Crystal & Space group & System & Theory & Remark & Result \\
\hline
Rb3ErV2O8 & P-3m1 & +2.4% biaxial strain in the (11-20) plane & PBEsol & not the ground state & maximum spin magnetic moment on a single atom 2.877 Bohr magnetons; ΔE vs. the undeformed cell 4.916 meV atom⁻¹; average in-plane stress (σ_xx + σ_yy)/2 (tensile > 0) 2.031 GPa \\
C1 F1 Gd1 N2 & Cmcm, orthorhombic & at the lattice parameters of LaCN2F & MS1 & - & maximum spin magnetic moment on a single atom 6.828 Bohr magnetons \\
indium lead manganese chloride In2PbMnCl6 & R-3, rhombohedral & - & PBEsol+SOC & - & maximum spin magnetic moment on a single atom 4.381 Bohr magnetons; magnitude of the largest atomic orbital magnetic moment 0.007 Bohr magnetons \\
potassium barium iridium oxide K2BaIrO4 & I-4m2, tetragonal & biaxially strained by +1% in the (001) plane & PBEsol & - & maximum spin magnetic moment on a single atom 1.109 Bohr magnetons; average in-plane stress (σ_xx + σ_yy)/2 (tensile > 0) 1.787 GPa \\
vanadium molybdenum telluride V2MoTe6 & P-6m2, hexagonal & - & r2SCAN & - & maximum spin magnetic moment on a single atom 1.229 Bohr magnetons \\
MnI3 & P63/mcm & spins parallel & rev-vdW-DF2 & - & maximum spin magnetic moment on a single atom 3.705 Bohr magnetons \\
indium iron gallium fluoride InFeGaF6 & C2, monoclinic & spin-parallel state & PBEsol & - & maximum spin magnetic moment on a single atom 3.385 Bohr magnetons \\
ZnMn2TiO6 & R3 & +1.5% biaxial strain in the (0001) plane & revPBE0 & - & maximum spin magnetic moment on a single atom 4.352 Bohr magnetons \\